Computed values

G0W0@r2SCAN run on CsScP2Se6 (space group P312), gap: G0W0 finished: computed smallest direct gap from G₀W₀, neglecting the electron–hole interaction = 3.86 eV
G0W0@r2SCAN run on SnTe3O8 (space group Ia-3), gap: G0W0 finished: computed smallest direct gap from G₀W₀, neglecting the electron–hole interaction = 5.21 eV
G0W0@r2SCAN run on Ca2Al2GeO7 (space group P-42_1m), gap: G0W0 finished: computed smallest direct gap from G₀W₀, neglecting the electron–hole interaction = 7.02 eV
G0W0@r2SCAN run on Ba4BiSb3O12 (space group R-3) (remark: may be a smaller cell's indirect gap) finished: computed smallest direct gap from G₀W₀, neglecting the electron–hole interaction = 2.41 eV
G0W0@r2SCAN run on KNb3O8 (space group Cmcm), gap: G0W0 finished: computed smallest direct gap from G₀W₀, neglecting the electron–hole interaction = 4.79 eV
G0W0@r2SCAN run on RbErSbF7 (space group Cmcm), gap: G0W0 (remark: 4f levels left out) finished: computed smallest direct gap from G₀W₀, neglecting the electron–hole interaction = 7.92 eV
G0W0@r2SCAN run on SiO(SeO3) (space group P2_1) finished: computed smallest direct gap from G₀W₀, neglecting the electron–hole interaction = 7.27 eV
G0W0@r2SCAN run on (BF3)(SOClF)(CF4)2 (space group P1), gap: G0W0 finished: computed smallest direct gap from G₀W₀, neglecting the electron–hole interaction = 9.15 eV